Within r2SCAN, an O atom (bonded to 1 In, 1 Ga and 2 Zn; 3.48 Å from the defect) at an O vacancy holding one H (charge +1; as H on metal; the missing O was bonded to 1 In and 3 Zn; nearest metals Zn at 1.9 Å, Zn at 2.0 Å, In at 2.0 Å, Zn at 2.8 Å and Zn at 3.3 Å) in am-InGaZnO4 (remark: not checked against measurements; a learned potential made the glass; includes a lasting rearrangement of the glass; without the cell's charged background, about 0.2 eV higher per unit of positive charge; with the core hole its sign may differ) is found to have an initial-state O 1s core-level binding energy shift relative to the O average in the defect-free film of 0.11 eV and an initial-state oxygen 1s core-electron binding energy minus that of the same atom without the defect of -0.01 eV.
Cu(N) in trigonal Ta2N (tantalum heminitride) (space group P-31m) (most favorable crystallographically distinct site) was studied in PBEsol on r2SCAN geometries (remark: not checked against measurements), where its dissolution energy of Cu with bulk Cu and N2 as reference states equals 6.51 eV.
initially bare TiN(111), ending in Ti, after replacing 1.1 N per nm² by 3 Cl each (0.93 nm² supercell) was studied in r2SCAN+rVV10 (remark: from a provisional projection; its electronic state is in doubt), where its Cl-Ti ICOHP (avg.), added Cl attached to 3 Ti equals -2.32 eV and its mean ICOBI per Cl–Ti bond, added Cl with 3 Ti neighbours equals 0.35.
Within ωB97M-V/C-PCM//B3LYP-D4, the breaking of the Si-O bond of SiF3-OH with H3PO4 as the aqueous etchant (3 additional explicit H₂O, etchant at 1 mol L⁻¹, associative reaction path) (remark: this method missed its lab check) is found to have a free energy of the pre-reaction complex with respect to the isolated reactants at 25 °C of 12.3 kJ/mol, a free energy of intermediate 1 (adduct) at 25 °C with respect to the separated reactants of 16.9 kJ/mol, a free energy of the second transition state (formation of the Si–O bond) relative to the isolated reactants at 25 °C of 35.6 kJ/mol, a relative free energy at 25 °C of the adduct formed as the second intermediate, with the sum of the isolated reactants set to zero of 17.7 kJ/mol, a Gibbs free energy change for forming the third intermediate (adduct) from the isolated reactants at 25 °C of 15.6 kJ/mol and a TS4 Gibbs energy ΔG referenced to the separate reactants at 25 °C (Si–O bond rupture) of 41.9 kJ/mol.
splitting of SiHOC(CH3)(CHC(CH3)(O))* on Co(0001) into co-product adsorbates acetylacetonate (acac*) and SiH* (acac: acetylacetonate) was studied in rev-vdW-DF2 (remark: this method missed its lab check), where its E_TS − E_IS, with the adsorbed reactant as initial state equals 0.67 eV.
Within harmonic transition-state theory on optB88-vdW//rev-vdW-DF2, the decomposition of chemisorbed or physisorbed CH3CO to surface-bound CH3C and O on Al/Rh-terminated RhAl(110) (remark: the same calculation in rev-vdW-DF2 missed its lab check on barriers) is found to have a base-10 logarithm of the forward reaction rate constant in s⁻¹ at 200 °C of 0.6, a base-10 logarithm of the forward reaction rate constant in s⁻¹ at 300 °C of 2.6, a base-10 logarithm of the forward reaction rate constant in s⁻¹ at 400 °C of 4.0 and a common logarithm of the rate constant of the back reaction in s⁻¹ per site, at 300 °C and unit coverages of 2.3.
Within r2SCAN+rVV10//rev-vdW-DF2, Si2H6* dissociation to 2 SiH3* on the Si termination of NiSi2(111) (remark: the same calculation in rev-vdW-DF2 missed its lab check; a lower path, on which other bonds change too, may exist) is found to have an E_TS − E_IS, with the adsorbed reactant as initial state of 0.86 eV and an apparent activation energy relative to the gas-phase reactant of 0.51 eV.
wurtzite GaN with Gd on 33.3% of the cation sites ((0001) film at +1% biaxial strain, one quasi-random Ga32Gd16N48 cell, single domain) was studied in PBEsol (remark: not checked against measurements), where its elastic modulus C11 equals 212 GPa, its elastic modulus C12 equals 113 GPa, its elastic modulus C13 equals 107 GPa, its elastic modulus C33 equals 202 GPa and its elastic modulus C44 equals 60 GPa.
one indium atom incorporated on the nickel sublattice of NiSi at 0.5 Å below the Ni/Si-terminated (111) face (indices refer to a cell with b < a < c) was studied in rev-vdW-DF2 (remark: a host atom moved far off its site), where its z(In) − z(top atoms of clean surface) equals 0.01 angstrom, its In displacement from the ideal lattice site equals 0.68 angstrom, its nearest In–Ni separation equals 2.62 angstrom, its nearest In–Si separation equals 2.69 angstrom, its AIM atomic charge q_In equals 0.38 e and its maximum host-atom displacement Δr_max equals 1.30 angstrom.
The reaction Ru(PhEt)(Et-chd) → Ru(PhEt)* + Et-chd (Ru(PhEt)(Et-chd) = (1-ethyl-1,4-cyclohexadiene)(ethylbenzene)ruthenium) on a-Ta2O5 with an OH site density of 4.7 sites/nm² (at a gas pressure of 10 Pa, in a 1.27 nm² simulation cell) was studied in transition-state theory on rev-vdW-DF2//r2SCAN+rVV10 (remark: this method missed its lab check on sticking probabilities; a lower path may exist; a structure isn't fully relaxed; one patch of a glass that a learned potential made; the saddle may be that of another motion; the slab has a lower form; with estimated vibrations), where its log10 of the net turnover frequency in s⁻¹ at 150 °C, neglecting competing reactions equals -22.0, its log10 of the net turnover frequency in s⁻¹ at 250 °C, neglecting competing reactions equals -18.3, its log10 of the net turnover frequency in s⁻¹ at 350 °C, neglecting competing reactions equals -15.9 and its log10 of the net turnover frequency in s⁻¹ at 450 °C, neglecting competing reactions equals -14.1.
Within r2SCAN+rVV10, a shorted capacitor of polar (Pca21) Hf0.5Zr0.5O2 (001) between W(110) electrodes (8 cation planes thick, ordered alloy, bcc W strained to fit the film, abrupt single-domain model, polarization counted from cubic fluorite, with 1/2 O removed and 1/2 F added for each outermost cation at its top interface, polarized toward the top interface, planes counted from the interface that the polarization points away from) (remark: not checked against measurements) is found to have a mean cation Bader charge q_Bader in cation plane 1 of 2.45 e, a mean cation Bader charge q_Bader in cation plane 2 of 2.67 e, a mean cation Bader charge q_Bader in cation plane 3 of 2.67 e, a mean cation Bader charge q_Bader in cation plane 4 of 2.67 e, a mean cation Bader charge q_Bader in cation plane 5 of 2.67 e and a mean cation Bader charge q_Bader in cation plane 6 of 2.67 e.
An S atom (bonded to 2 H, and to Al of the surface; donating an H bond to O) of intact adsorbed H2S on bare alpha-Al2O3 (0001) (coverage = 0.73/nm2) was studied in r2SCAN ΔSCF on r2SCAN+rVV10 geometries (remark: not checked against measurements; at best metastable, as a reacted form is lower), where its sulfur 2p3/2 core-electron binding energy shift (ΔCEBE) from S bonded to 2 H in gaseous H2S equals -0.20 eV, its initial-state contribution to the S 2p3/2 core-level shift relative to S bonded to 2 H in gas-phase H2S equals 1.32 eV and its core-hole screening part of the S 2p3/2 CLS relative to S coordinated to 2 H in an isolated H2S molecule equals -1.52 eV.
An ordered monolayer of the sulfonic acid C12H26O3S (R-SO3H → RSO3* + ½ H2, R = dodecyl) on unmodified ruthenium (0001) (1-molecule cell, 3.17 molecules/nm²) was studied in BEEF-vdW on rev-vdW-DF2 geometries (remark: not checked against measurements), where its per-molecule reaction energy ΔE_r (from the uncoated surface and gaseous reactant, ΔE_r < 0 favorable) equals -1.97 eV and its work function of the bare surface equals 5.23 eV.
the gas-phase dissociative electron attachment e⁻ + Si(nBu)Cl3 → SiCl3 + nBu⁻ was studied in B2GP-PLYP-D3(BJ)//ωB97X-D3(BJ) (remark: not checked against measurements), where its thermochemical onset at 0 K equals 3.97 eV.
the Si(NHSiH3)(OH)2-NHSiH3 + H2O reaction in aqueous solution (Si–N cleavage, silicon nitride cluster model) (neat H₂O, associative path, 3 added explicit H₂O) was studied in PBE0-D3(BJ)/SMD//B3LYP-D4 (remark: this method missed its lab check; the change with temperature is unreliable; ωB97M-V's Si-N barriers are far below those from measured etch rates), where its log10 of the pseudo-first-order Eyring rate constant per bond in s⁻¹ at 80 °C in pure water equals -1.7 and its log10 of the pseudo-first-order Eyring rate constant per bond in s⁻¹ at 160 °C in pure water equals -1.0.
Interstitial Zr in monoclinic ZrO2 (space group P21/c) (in its lowest form at each charge) was studied in r2SCAN (remark: the supercell may bias an open shell's anisotropy; not checked against measurements), where its linear strain dependence of the formation energy under in-plane biaxial tension on (001), defect charge +3, Fermi level pinned at the valence band edge equals -196 meV/% and its linear coefficient of E_f(ε) for uniaxial stress in the [100] direction, ε > 0 in tension, charge state +3, ε_F at the VBM equals -28 meV/%.
the gas-phase dissociative ionization e⁻ + InH2(NMe2) → InH2 + NMe2⁺ + 2 e⁻ was studied in ωB97M-V//ωB97X-D3(BJ) (remark: not checked against measurements; a ground state's spin is unsure; the ion is taken intact, though it has a lower isomer), where its thermochemical onset at 0 K equals 11.52 eV.
Within r2SCAN+rVV10, the etch step (*Ge)2(*GeH)GeH + HF(g) + H2O(g) → (*Ge)2GeHF + *GeH2 + H2O(g) (HF breaking the Ge-Ge dimer bond, with H2O as the proton's relay) on Ge(100)-(2×1):H with one H per dimer atom (cell area 1.28 nm²) (remark: its k-points omit Γ, so the gap may be too wide) is found to have a theoretical initial thin-slab band gap including surface states of 1.38 eV, a theoretical HOMO–LUMO gap of the thin slab at the transition state, including surface states of 1.42 eV and a theoretical E_g (thin slab with surface states, after the step, any gaseous product desorbed) of 1.49 eV.
Within RPBE on r2SCAN+rVV10 geometries, the ZrB2/o-Hf0.5Zr0.5O2/ZrB2 stack in short circuit ((001)-oriented Pca2_1 film, Zr-terminated (0001) electrodes) (8-cation-plane slab with ordered cations, ZrB2 in the AlB2 structure epitaxially strained to the slab, atomically abrupt contacts, no domain walls, zero of polarization at cubic fluorite) (remark: not checked against measurements; the film became distorted at an interface) is found to have an out-of-plane electric field E_z inside the film (negative if antiparallel to P) of -2.1 MV/cm.
Within r2SCAN+rVV10, lanthanum-doped wurtzite Zn0.67Mg0.33O (12.5% of the cation sites) with 6.25% compensating cation vacancies (stress-free, Zn23Mg16La6O48 SQS supercell, one configuration) (remark: not checked against measurements) is found to have a stiffened longitudinal acoustic velocity along c of 5.94 km s⁻¹.
A surface C atom (bonded to 3 H, and to O of the adsorbate; 1.2 Å below the adsorbate-free surface's top heavy atom) beside reacted H2O2 (split into CH4O (with CH3 from the slab, with no bond to the surface) and OH (on Si)) on α-cristobalite SiO2(101) with 2.4 OSiMe3 and 2.4 OH per nm² (coverage 0.61 per nm²) was studied in r2SCAN+rVV10 (remark: one of several forms of this termination; other products may be lower), where its bond length d(C-H) equals 1.09 angstrom and its substrate–adsorbate bond distance d(C–O) equals 1.43 angstrom.
Within HSE06, V_O with added N near the a-Al2O3/a-InGaZnO4 interface (d_int = 2.0 Å (in a-Al2O3, from interface #1)) (remark: one site in one model; includes a wider rearrangement of the stack; not checked against measurements) is found to have a binding energy with respect to atomic N (positive = exothermic binding), q = +1 → +1 of 4.08 eV and a binding energy with respect to atomic N (positive = exothermic binding), q = 0 → 0 of 4.54 eV.
Within r2SCAN, N(O) in tetragonal germanium oxide (in the q = -1 charge state) is found to have a smallest eigenvalue of the on-site force-constant matrix of N of 7.0 eV/Å², an on-site force constant of N along the intermediate principal axis of 33.1 eV/Å² and a maximum principal value of the onsite force-constant tensor Φ_ii of the nitrogen atom of 47.6 eV/Å².
Within ωB97M-V/SMD//B3LYP-D4, the third intermediate in the aqueous cleavage of the Si-N bond of Si(NH2)3-NH2 (a cluster model of silicon nitride) by water (helped by H2SO4) (3 further explicit waters, etchant at 1 mol/L, its parts already together, associative path; at this point: adduct) is found to have a Si–N(leaving group) Wiberg bond index of 0.48, an IAO partial charge of the central Si of 1.76 e, an IAO charge on the leaving N of -0.77 e and a Wiberg bond order (WBO) of the new silicon–oxygen bond of 0.76.
Within ωB97M-V//ωB97X-D3(BJ), the gas-phase dissociation Pt(acac)⁻ → Pt⁻ + acac (acac: acetylacetonato) (remark: not checked against measurements) is found to have a dissociation energy at 0 K of 2.15 eV.
Within ωB97M-V/SMD//B3LYP-D4, the first transition state in the aqueous cleavage of the Si-H bond of Si(GeH3)2(SiH3)-H (a cluster model of SiGe) by OH⁻ (3 further explicit waters, etchant at 1 mol/L, associative path; at this point: Si-O forms) is found to have a Si–H(leaving group) Wiberg bond index of 0.94, an IAO partial charge of the central Si of 0.24 e, an IAO charge on the leaving H of -0.12 e and a Wiberg bond index of the forming Si–O bond of 0.14.
An O(i)-O(i) pair in β-trisilicon tetranitride (lowest formation energy configuration for each q) was studied in DD-r2SCAN (remark: the supercell may bias an open shell's anisotropy; not checked against measurements), where its linear strain dependence of the formation energy under in-plane biaxial tension on (001), defect charge -1, Fermi level pinned at the valence band edge equals -324 meV/%, its lowest slope of formation energy vs. tensile strain among defect orientations, uniaxial stress along [100], charge -1, Fermi level at the valence band maximum equals -157 meV/% and its formation energy change per unit tensile strain under [100] uniaxial stress, highest value over orientations, q = -1, E_F at the valence band maximum equals -39 meV/%.
A Ga atom (bonded to 5 O; 3.97 Å from the defect) at an O vacancy holding one H (charge -1; as H on metal; the missing O was bonded to 3 Ga; nearest metals Ga at 1.6 Å, In at 1.8 Å, Ga at 2.1 Å, Ga at 3.1 Å and Ga at 3.4 Å) in amorphous In-Ga oxide (In:Ga = 1:5) was studied in LAK on r2SCAN geometries (remark: such values missed their lab check; a learned potential made the glass; metals trap two of the electrons, and in HSE06 such forms are almost never as stable as charge +1), where its ⁷¹Ga quadrupolar coupling constant C_Q equals 18.2 MHz.
the gas-phase reaction AlHF2 → AlF + HF was studied in transition-state theory on ωB97M(2)//PBE0-D3(BJ) with Lindemann falloff (remark: the same calculation in ωB97M-V missed its lab check on main-group rates), where its log10 of the rate constant in s⁻¹ at 300 °C in 100 Pa of N2 equals -16.3.
C(N) in wurtzite aluminium nitride (charge +2, spin 1/2, about Cs symmetry, nucleus: N with 1 C at 1.59 Å and 3 Al at 1.81 to 2.01 Å, 1.59 Å from the atom with the most spin) was studied in r2SCAN on HSE06 geometries (remark: this charge is never the stable one; the ground state is unsure), where its quadrupolar coupling constant C_Q for nitrogen-14 equals 4.59 MHz and its integrated spin magnetization in the atom's Voronoi volume equals 0.091 electrons.
gaseous CoCl2(OH2) (name: aquadichlorocobalt) was studied in ωB97M-V//ωB97X-D3(BJ), where its contribution of cobalt 3d atomic orbitals to the molecular orbital that loses an electron on vertical ionization equals 74 %, its contribution of chlorine 3p atomic orbitals to the molecular orbital that loses an electron on vertical ionization equals 22 % and its r_rms of the orbital vacated on vertical ionisation equals 1.3 angstrom.
Within r2SCAN+rVV10//rev-vdW-DF2, the scission of surface-bound IrI into adsorbed Ir and I on the Si-terminated (011) plane of IrSi (Miller indices referred to axes with b < a < c) (remark: the same calculation in rev-vdW-DF2 missed its lab check; the top lies below the separated reactants or products) is found to have an E_TS − E_IS, with the adsorbed reactant as initial state of 0.57 eV.